hcp Er was studied in revPBE+D3 (remark: 4f moments left out), where its spin moment of Er equals 0.00 μB. When Er (P63/mmc) is measured, the ordered moment is 9 μB (hcp, for Er, neutron diffraction).